chalcopyrite ZnGeAs2 (I-42d), neutral Ge interstitial, 32-atom cell, from the pure elements by PBEsol (remark: doubtful: it includes the strain energy of another functional's geometry) -> formation energy 2.30 eV
2H-zinc selenide, neutral vacancy on the Se sublattice, Se-rich limit, 36-atom supercell by PBE -> formation energy 3.49 eV
TiPbSb2 (R3m), neutral Ti-on-Pb antisite defect, 28-atom supercell, referenced to the pure elements by PBE -> formation energy 0.47 eV
ordered Ge0.25Si0.75 (P3m1), neutral H in an interstitial position, Si-rich limit, 48-atom supercell by LDA (remark: doubtful: it includes the strain energy of another functional's geometry) -> formation energy 1.21 eV
MnMg14Ca (Amm2), neutral vacancy on the Mg sublattice (site 6 of 7), 32-atom supercell, referenced to the pure elements by PET-OMat-S (machine-learned potential) -> formation energy 0.68 eV
silicon-I, neutral Li in an interstitial position, 32-atom supercell, referenced to the pure elements by MACE-MPA-0 (machine-learned potential) -> formation energy 0.32 eV
Mo4Se5S3 (Cm), neutral Se vacancy (site 5 of 5), 24-atom cell, from the pure elements by r2SCAN (remark: doubtful: it includes the strain energy of another functional's geometry) -> formation energy 2.88 eV
AlGaO3 (P1), neutral Al-on-Ga antisite defect (6-fold site), 30-atom supercell, referenced to the pure elements by LDA (remark: doubtful: it includes the strain energy of another functional's geometry) -> formation energy -2.99 eV
ordered Cd0.5Zn0.5Te (R3m), neutral Cd-on-Te antisite defect (next to 3 Cd and 1 Zn), 28-atom supercell, referenced to the pure elements by PET-OMat-S (machine-learned potential) -> formation energy 2.68 eV
ordered Zr0.5Ti0.5N (P-6m2), neutral vacancy on the Zr sublattice, 36-atom supercell, referenced to the pure elements by PBE (remark: doubtful: it includes the strain energy of another functional's geometry) -> formation energy 3.39 eV
Mo3WS4Se4 (Cm), neutral vacancy on the Se sublattice (site 4 of 4), 24-atom supercell, referenced to the pure elements by optB88-vdW (remark: doubtful: it includes the strain energy of another functional's geometry) -> formation energy 2.58 eV
fluorite-type CoSi2 (Fm-3m), neutral Si-on-Co antisite, 24-atom cell, Co-rich by PBE (remark: doubtful: it includes the strain energy of another functional's geometry) -> formation energy 3.21 eV